We ran SevenNet-0 (machine-learned potential) on CoSnPb (P4/mbm) (1 + 1 superlattice) and found that its modulus of rigidity (Hill average) is 17.83 GPa, its Hill Young's modulus EH is 48.74 GPa, its νH is 0.367, its longitudinal sound velocity vl (polycrystalline) is 2.865 km/s, its polycrystalline transverse sound velocity is 1.313 km/s and its θD from the mean sound velocity is 160.7 K. When the Co-Ni-Pt compound CoNiPt2 (Pmmm, orthorhombic) (1/1 superlattice) is calculated with PET-OMat-S (machine-learned potential), the modulus of rigidity (Hill average) is 94.02 GPa, the Hill Young's modulus EH is 242.0 GPa, the νH is 0.287, the longitudinal sound velocity vl (polycrystalline) is 4.469 km/s, the polycrystalline transverse sound velocity is 2.442 km/s and the θD from the mean sound velocity is 341.6 K. We ran MACE-MPA-0 (machine-learned potential) on the Zr-Ta-Co compound ZrTaCo (Fmmm, orthorhombic) and found that its modulus of rigidity (Hill average) is 48.29 GPa, its Hill Young's modulus EH is 132.9 GPa, its νH is 0.376, its longitudinal sound velocity vl (polycrystalline) is 4.723 km/s, its polycrystalline transverse sound velocity is 2.103 km/s and its θD from the mean sound velocity is 275.9 K. When BaSrMg2Co2Ga4 (P4/mmm, tetragonal) (1/1 superlattice) is calculated with MACE-MPA-0 (machine-learned potential), the modulus of rigidity (Hill average) is 35.25 GPa, the Hill Young's modulus EH is 87.50 GPa, the elastic stiffness coefficient c11 is 155.4 GPa, the elastic stiffness coefficient c12 is 11.83 GPa, the elastic stiffness coefficient c13 is 11.56 GPa and the elastic stiffness coefficient c33 is 128.3 GPa. We ran PET-MAD-S 1.6 (machine-learned potential) on Ta2Ti2WRu3 (P4/mmm) (4 + 4 superlattice) and found that its modulus of rigidity (Hill average) is 80.71 GPa, its Hill Young's modulus EH is 210.5 GPa, its elastic stiffness coefficient c11 is 297.8 GPa, its elastic stiffness coefficient c12 is 115.8 GPa, its elastic stiffness coefficient c13 is 115.6 GPa and its elastic stiffness coefficient c33 is 320.3 GPa. We ran SevenNet-l3i5 (machine-learned potential) on CuAgAlFeS4 (P2, monoclinic) (2/2 superlattice) (remark: not the ground state) and found that its modulus of rigidity (Hill average) is 17.83 GPa, its Hill Young's modulus EH is 48.84 GPa, its νH is 0.370, its longitudinal sound velocity vl (polycrystalline) is 4.683 km/s, its polycrystalline transverse sound velocity is 2.130 km/s and its θD from the mean sound velocity is 262.5 K. When the Ca-Au-Sn compound CaAu2Sn2 (C2/m, monoclinic) is calculated with PET-MAD-S 1.6 (machine-learned potential), the modulus of rigidity (Hill average) is 16.53 GPa, the Hill Young's modulus EH is 45.91 GPa, the frequency of the highest optical mode at Γ in the computed cell is 163.7 cm⁻¹, the νH is 0.389, the longitudinal sound velocity vl (polycrystalline) is 3.158 km/s and the polycrystalline transverse sound velocity is 1.348 km/s. When cadmium mercury selenide (CdHgSe2) (P-4m2, tetragonal) (2/2 superlattice) is calculated with Stillinger-Weber (force field), the modulus of rigidity (Hill average) is 24.48 GPa, the Hill Young's modulus EH is 63.56 GPa, the νH is 0.298, the longitudinal sound velocity vl (polycrystalline) is 3.488 km/s, the polycrystalline transverse sound velocity is 1.869 km/s and the θD from the mean sound velocity is 204.9 K. When U2BiSbTe2 (P21/m) (2 + 2 superlattice) is calculated with MACE-MPA-0 (machine-learned potential), the modulus of rigidity (Hill average) is 32.37 GPa, the Hill Young's modulus EH is 82.18 GPa, the νH is 0.270, the longitudinal sound velocity vl (polycrystalline) is 3.182 km/s, the polycrystalline transverse sound velocity is 1.787 km/s and the θD from the mean sound velocity is 192.7 K. We ran MACE-MPA-0 (machine-learned potential) on SnGeSeTe (R3m, rhombohedral) and found that its modulus of rigidity (Hill average) is 13.57 GPa, its Hill Young's modulus EH is 35.12 GPa, its elastic stiffness coefficient c11 is 64.09 GPa, its elastic stiffness coefficient c12 is 20.16 GPa, its elastic stiffness coefficient c13 is 22.01 GPa and its elastic stiffness coefficient c33 is 26.05 GPa. When the Ba-Sr-Mg-Ag compound BaSrMg6Ag4 (Pmma, orthorhombic) (2/2 superlattice) is calculated with PET-OMat-S (machine-learned potential), the modulus of rigidity (Hill average) is 16.77 GPa, the Hill Young's modulus EH is 43.59 GPa, the νH is 0.299, the longitudinal sound velocity vl (polycrystalline) is 3.663 km/s, the polycrystalline transverse sound velocity is 1.960 km/s and the θD from the mean sound velocity is 221.6 K. When the W-Rh-Cu-Ni compound W2Rh4CuNi (P4/nmm, tetragonal) (2/2 superlattice) is calculated with PET-OMat-S (machine-learned potential), the modulus of rigidity (Hill average) is 116.0 GPa, the Hill Young's modulus EH is 303.0 GPa, the νH is 0.306, the longitudinal sound velocity vl (polycrystalline) is 5.529 km/s, the polycrystalline transverse sound velocity is 2.925 km/s and the θD from the mean sound velocity is 405.8 K. We ran PET-OMat-S (machine-learned potential) on cobalt nickel sulfide (CoNi3S4) (P-43m, cubic) and found that its modulus of rigidity (Hill average) is 19.03 GPa, its Hill Young's modulus EH is 49.65 GPa, its elastic stiffness coefficient c11 is 79.78 GPa, its elastic stiffness coefficient c12 is 23.58 GPa, its elastic stiffness coefficient c44 is 14.59 GPa and its frequency of the highest optical mode at Γ in the computed cell is 344.5 cm⁻¹. We ran GGA-PBEsol on vanadium tin oxide (VSnO4) (P-421m, tetragonal) (2/2 superlattice) and found that its modulus of rigidity (Hill average) is 100.7 GPa, its Hill Young's modulus EH is 261.5 GPa, its maximum spin magnetic moment on a single atom is 0.853 Bohr magnetons, its νH is 0.299, its longitudinal sound velocity vl (polycrystalline) is 7.686 km/s and its polycrystalline transverse sound velocity is 4.119 km/s. We ran GFN1-xTB (tight binding) on wurtzite InP (P63mc) and found that its modulus of rigidity (Hill average) is 25.60 GPa, its Hill Young's modulus EH is 68.20 GPa, its elastic stiffness coefficient c11 is 103.5 GPa, its elastic stiffness coefficient c12 is 51.80 GPa, its elastic stiffness coefficient c13 is 43.16 GPa and its elastic stiffness coefficient c33 is 126.6 GPa. Experiment gives InP (F-43m) a shear modulus of 33 GPa and a Young's modulus of 86 GPa. We ran GGA-PBEsol on magnesium zinc carbide (MgZnC) (R-3m, rhombohedral) (4/4 superlattice) and found that its modulus of rigidity (Hill average) is 81.76 GPa, its Hill Young's modulus EH is 198.5 GPa, its νH is 0.214, its longitudinal sound velocity vl (polycrystalline) is 6.983 km/s, its polycrystalline transverse sound velocity is 4.213 km/s and its θD from the mean sound velocity is 602.1 K. We ran GGA-PBEsol on antifluorite Mg2C and found that its modulus of rigidity (Hill average) is 83.82 GPa, its Hill Young's modulus EH is 194.7 GPa, its elastic stiffness coefficient c11 is 286.7 GPa, its elastic stiffness coefficient c12 is 0.51 GPa, its elastic stiffness coefficient c44 is 57.69 GPa and its νH is 0.162. When yttrium scandium nitride (YScN2) (P4/mmm, tetragonal) (3/3 superlattice) is calculated with PET-OMat-S (machine-learned potential), the modulus of rigidity (Hill average) is 129.0 GPa, the Hill Young's modulus EH is 307.9 GPa, the νH is 0.194, the longitudinal sound velocity vl (polycrystalline) is 8.173 km/s, the polycrystalline transverse sound velocity is 5.038 km/s and the θD from the mean sound velocity is 699.8 K. We ran MACE-MPA-0 (machine-learned potential) on the Ba-Au-Al compound BaAu2Al2 (P4/nmm, tetragonal) and found that its modulus of rigidity (Hill average) is 26.99 GPa, its Hill Young's modulus EH is 70.54 GPa, its elastic stiffness coefficient c11 is 108.4 GPa, its elastic stiffness coefficient c12 is 30.13 GPa, its elastic stiffness coefficient c13 is 47.89 GPa and its elastic stiffness coefficient c33 is 80.41 GPa. When copper gold gallium sulfide (Cu2AuGaS4) (I-42m, tetragonal) is calculated with MACE-MPA-0 (machine-learned potential), the modulus of rigidity (Hill average) is 19.75 GPa, the Hill Young's modulus EH is 54.39 GPa, the elastic stiffness coefficient c11 is 88.52 GPa, the elastic stiffness coefficient c12 is 67.58 GPa, the elastic stiffness coefficient c13 is 66.45 GPa and the elastic stiffness coefficient c33 is 86.58 GPa. We ran PET-OMat-S (machine-learned potential) on the La-Y-Mn-Rh compound LaYMnRh2 (Pmmm, orthorhombic) (1/1 superlattice) and found that its modulus of rigidity (Hill average) is 20.94 GPa, its Hill Young's modulus EH is 57.85 GPa, its νH is 0.382, its longitudinal sound velocity vl (polycrystalline) is 3.786 km/s, its polycrystalline transverse sound velocity is 1.656 km/s and its θD from the mean sound velocity is 201.0 K. We ran GGA-PBEsol on zinc arsenide (ZnAs2) (I4122, tetragonal) and found that its modulus of rigidity (Hill average) is 30.41 GPa, its Hill Young's modulus EH is 77.02 GPa, its elastic stiffness coefficient c11 is 69.67 GPa, its elastic stiffness coefficient c12 is 49.28 GPa, its elastic stiffness coefficient c13 is 38.04 GPa and its elastic stiffness coefficient c33 is 108.7 GPa. When LaCl2I (P21/m, monoclinic) is calculated with GGA-PBEsol, the modulus of rigidity (Hill average) is 17.10 GPa, the Hill Young's modulus EH is 43.37 GPa, the frequency of the highest optical mode at Γ in the computed cell is 229.0 cm⁻¹, the νH is 0.268, the longitudinal sound velocity vl (polycrystalline) is 3.345 km/s and the polycrystalline transverse sound velocity is 1.882 km/s. When BSi2As (I-42d, tetragonal) is calculated with PET-MAD-S 1.6 (machine-learned potential), the modulus of rigidity (Hill average) is 76.38 GPa, the Hill Young's modulus EH is 185.0 GPa, the elastic stiffness coefficient c11 is 180.8 GPa, the elastic stiffness coefficient c12 is 65.90 GPa, the elastic stiffness coefficient c13 is 71.01 GPa and the elastic stiffness coefficient c33 is 182.4 GPa.